Computed values

Formula	Case	Functional	Remark	Thermochemical threshold energy at 0 K [eV]
gas-phase dissociative electron attachment e⁻ + RuMeF2 → RuF2⁻ + CH3	-	ωB97M-V//ωB97X-D3(BJ)	not checked against measurements	-0.04
the gas-phase dissociative ionization e⁻ + HfF4(C2H4) → HfF4⁺ + C2H4 + 2 e⁻	-	B2GP-PLYP-D3(BJ)//ωB97X-D3(BJ)	not checked against measurements	14.63
gas-phase dissociative electron attachment e⁻ + Re(O)Me → ReMe + O⁻	-	CCSD(T)//ωB97X-D3(BJ)	not checked against measurements; some of this molecule's thresholds have a large triples correction; includes a large, rough spin-orbit shift	5.05
the gas-phase dissociative ionization e⁻ + AlMe(iPr) → Al(iPr) + CH3⁺ + 2 e⁻	-	r2SCAN-D4//ωB97X-D3(BJ)	not checked against measurements	12.18
gas-phase Zn(NH2)⁺ production via e⁻ + Zn(NH2)2 → Zn(NH2)⁺ + NH2 + 2e⁻	-	r2SCAN-D4//ωB97X-D3(BJ)	not checked against measurements	11.59
the gas-phase dissociative electron attachment e⁻ + GaCl2(Me-amd) → GaCl2⁻ + Me-amd	Me-amd: N,N'-dimethylacetamidinato	ωB97M-V//ωB97X-D3(BJ)	not checked against measurements	1.00
gas-phase dissociative ionization e⁻ + PHEt → PH + C2H5⁺ + 2 e⁻	-	B2GP-PLYP-D3(BJ)//ωB97X-D3(BJ)	not checked against measurements	10.77
the gas-phase dissociative electron attachment e⁻ + InMeCl → InMe⁻ + Cl	-	B2GP-PLYP-D3(BJ)//ωB97X-D3(BJ)	not checked against measurements	2.60
the gas-phase ion-pair formation e⁻ + SeO2F → SeOF⁺ + O⁻ + e⁻	-	B2GP-PLYP-D3(BJ)//ωB97X-D3(BJ)	not checked against measurements	10.80
the gas-phase dissociative ionization e⁻ + CN → N + C⁺ + 2 e⁻	parent molecule: cyano radical	B2GP-PLYP-D3(BJ)//ωB97X-D3(BJ)	not checked against measurements	18.78
the gas-phase dissociative electron attachment e⁻ + PO2Br → PO2⁻ + Br	-	PBE0-D3(BJ)//ωB97X-D3(BJ)	not checked against measurements	-0.37
gas-phase dissociative ionization e⁻ + GeMe2Cl2 → GeMe2Cl + Cl⁺ + 2 e⁻	-	PBE0-D3(BJ)//ωB97X-D3(BJ)	not checked against measurements	17.20
I-loss channel forming SnBr2⁻ in DEA to gaseous SnBr2I	-	r2SCAN-D4//ωB97X-D3(BJ)	not checked against measurements	-0.74
gas-phase dissociative ionization e⁻ + Rh(hfac)(CO)2 → Rh(hfac)(CO)⁺ + CO + 2 e⁻	hfac: hexafluoroacetylacetonato	PBE0-D3(BJ)//ωB97X-D3(BJ)	not checked against measurements	10.69
the gas-phase dissociative ionization e⁻ + GeCp2 → GeCp⁺ + Cp + 2 e⁻	-	B2GP-PLYP-D3(BJ)//ωB97X-D3(BJ)	not checked against measurements	7.90
gas-phase dissociative electron attachment e⁻ + Ti(NMe2)(OH)3 → Ti(OH)3⁻ + NMe2	-	PBE0-D3(BJ)//ωB97X-D3(BJ)	not checked against measurements	2.86
the gas-phase ion-pair formation e⁻ + Nb(NtBu)(OH) → Nb(OH)⁻ + NtBu⁺ (rearranged) + e⁻	-	ωB97M-V//ωB97X-D3(BJ)	not checked against measurements; a ground state's spin is unsure	10.48
the gas-phase ion-pair formation e⁻ + Ru(CO)3(CNMe) → Ru(CO)3⁺ + CNMe⁻ (as loosely held pieces) + e⁻	CNMe: methyl isocyanide	PBE0-D3(BJ)//ωB97X-D3(BJ)	not checked against measurements	9.87
gas-phase dissociative electron attachment e⁻ + HNEt2 → CH3CH2NHCH2CH2⁻ + H	parent molecule: diethylamine	CCSD(T)//ωB97X-D3(BJ)	not checked against measurements	4.01
gas-phase DEA channel BH2(OH) + e⁻ → BH2 + OH⁻	-	r2SCAN-D4//ωB97X-D3(BJ)	not checked against measurements	4.64
F-loss channel forming CF2CCl⁻ in DEA to gaseous C2F3Cl	parent molecule: chlorotrifluoroethylene	PBE0-D3(BJ)//ωB97X-D3(BJ)	not checked against measurements	2.72
electron-attachment-induced cleavage of vapor-phase GeFI into neutral GeF and the atomic iodine anion	-	ωB97M-V//ωB97X-D3(BJ)	not checked against measurements	-0.16
the gas-phase dissociative electron attachment e⁻ + Ta(OEt)2 → Ta(OEt) + OEt⁻	-	ωB97M-V//ωB97X-D3(BJ)	not checked against measurements; a ground state's spin is unsure	3.84
gas-phase dissociative electron attachment e⁻ + SiH2(SMe) → SiH(SMe) + H⁻	-	r2SCAN-D4//ωB97X-D3(BJ)	not checked against measurements	1.73
the gas-phase dissociative ionization e⁻ + ZrCl3(acac) → ZrCl3⁺ + acac + 2 e⁻	acac: acetylacetonato	ωB97M-V//ωB97X-D3(BJ)	not checked against measurements	13.03
the gas-phase dissociative ionization e⁻ + RuI2(CO)2 → RuI(CO)2 + I⁺ + 2 e⁻	-	CCSD(T)//ωB97X-D3(BJ)	not checked against measurements; includes a large, rough spin-orbit shift	12.35
electron-attachment-induced cleavage of vapor-phase MoF3Cl2 into neutral MoF3Cl and the atomic chlorine anion	-	PBE0-D3(BJ)//ωB97X-D3(BJ)	not checked against measurements	-1.08
process InF3(C2H4)(g) + e⁻ → InF2(C2H4)(g) + F⁺(g) + 2e⁻	-	CCSD(T)//ωB97X-D3(BJ)	not checked against measurements	22.08
process MoHCl4(g) + e⁻ → MoHCl3(g) + Cl⁺(g) + 2e⁻	-	r2SCAN-D4//ωB97X-D3(BJ)	not checked against measurements	15.55
the gas-phase dissociative electron attachment e⁻ + AlCl(SMe) → AlCl + SMe⁻	-	B2GP-PLYP-D3(BJ)//ωB97X-D3(BJ)	not checked against measurements	0.07
the gas-phase dissociative electron attachment e⁻ + Zn(nPr) → Zn + nPr⁻	-	PBE0-D3(BJ)//ωB97X-D3(BJ)	not checked against measurements	0.69
the gas-phase dissociative electron attachment e⁻ + WO2Me2 → W(O)Me2⁻ + O	-	ωB97M-V//ωB97X-D3(BJ)	not checked against measurements	6.44